TASK predicts that the (100) surface of GaAl4Sb5 (I-4m2) (8.7 Å film) has an E_vac − E_CBM of 3.63 eV.
rVV10 predicts that a two-dimensional structure of NbPo2H (R3m) (1 layer) has a cleavage energy E_cl of 0.47 J/m^2.
r²SCAN predicts that Cd4Hg4S5Te3 (Pm) has a unit-cell edge length a of 7.527 Å, a lattice parameter b of 4.349 Å and a lattice constant c of 14.47 Å.
HSE12 predicts that a (110) film of Cd2ZnSe3 (about 8 Å thick ({21-30} on the underlying hexagonal axes)) has a VBM depth below vacuum of 6.62 eV.
PBEsol gives Y substituting for Ba (9-fold site) in Ba5Al5P (P-6m2) (1 in 15) a ΔE_sub of 0.51 eV.
PBEsol gives Ni8Co4Fe3Mn (Pmm2) a bulk modulus of 214 GPa.
BEEF-vdW predicts that IrCs2FCl5 (I4mm) has a density of states within about 0.4 eV of the Fermi energy of 0.560 states/eV per atom, a spin polarization near the Fermi level of -53.08 % and a largest local magnetic moment (spin contribution) of 0.644 μB.
HLE17 predicts that a thin film exposing the (100) face of Rb2PBr5 (about 12 Å thick (on the ordered crystal's own axes), with I for the outermost Br) has a VBM depth below vacuum of 7.14 eV.
r²SCAN gives FeRu5Sn6 (C2/m) (remark: doubtful: it includes the strain energy of another functional's geometry) a ΔE_f of -0.05 eV atom⁻¹.
PBEsol predicts that a (10-10) film of LiLaAg2P2 (about 15 Å thick (on the ordered crystal's own axes), with Au for the outermost Ag) (remark: doubtful: the gap is so narrow that the bands may be crossed or inverted) has a calculated direct band gap of 0.284 eV.
r²SCAN predicts that the Au2MgCa (11-20) surface (R-3m) (7.0 Å film) has an E_surf of 0.85 J/m^2.
LDA predicts that the point defect Sb(S) in InHS (P-1) (1 in 8) has a calculated largest spacing between adjacent energy levels near the Fermi level of 0.893 eV and a calculated electronic gap between occupied and empty levels of 0.000 eV.